Computed values

Ag₈Sn (I4/mmm, #139) by PET-OMat-S (machine-learned potential) -> formation energy from the elements 0.0 eV/atom
RbNaCdO2, (001) film, about 7 Å thick (on the ordered crystal's own axes), with K for the outermost Rb by GGA-PBEsol -> average nearest-neighbor distance 2.218 angstrom, vertical height h between the lowest and highest atoms 5.588 angstrom, minimum distance d_min from a substitution site to any atom in the rest of the slab 2.578 angstrom
NaTlO₂ (I4₁/amd, #141) by HSE -> length of lattice vector a 4.819 angstrom, c-axis length 9.286 angstrom, density ρ 7.987 g/cc, average nearest-neighbor distance 2.187 angstrom, smallest interatomic separation 2.110 angstrom
Ga₂SeS (P6̄m2, #187), Ge atom occupying a Ga lattice site (site 2 of 4), 1/24 substitution by HSE12 -> calculated E_LUMO − E_HOMO 0.385 eV, largest atomic spin magnetic moment 0.172 μ_B
UPd2Al3 (P6/mmm), neutral U vacancy, 36-atom cell by DFT-LDA (remark: not the ground state) -> average DOS within approximately ±0.4 eV of the Fermi level 1.331 states/eV per atom, spin polarization near the Fermi level 56.40 %, M_tot per cell 10.63 μ_B, largest atomic spin magnetic moment 1.919 μ_B
NaTlS3 (Cm) by r2SCAN0 -> calculated largest energy gap near the Fermi level 2.861 eV, calculated E_LUMO − E_HOMO 2.861 eV
LiLa₂TaO₆ (R3̄, #148) by HSE -> calculated direct band gap 5.730 eV, hole effective mass (harmonic mean over directions) 1.297 m₀
Zr2Nb2Fe4AsP3 (Pm) by r²SCAN -> cell volume per atom 13 Å³ per atom
NbRhPtCu (I4̄m2, #119) by r²SCAN -> length of lattice vector a 3.934 angstrom, c-axis length 7.480 angstrom
Na₃Ba₂CaSb₂Bi (Amm2, #38) by HSE -> hole effective mass (harmonic mean over directions) 0.304 m₀, enthalpy of mixing ΔH_mix from the P6̄2m end members Na₃Ba₃Sb₂Bi and Na₃Ca₃Sb₂Bi 3.137 meV/atom
sodium gallate(010) (Pna2₁, #33), 10.8 Å thick film by HSE03 -> ionization energy 6.6 eV
BaYMnS4 (P21/m), Cs substituting for Ba, 1 in 4 by GGA-PBEsol -> average DOS within approximately ±0.4 eV of the Fermi level 0.311 states/eV per atom, spin polarization near the Fermi level 94.95 %, M_tot per cell 15 μ_B, largest atomic spin magnetic moment 3.067 μ_B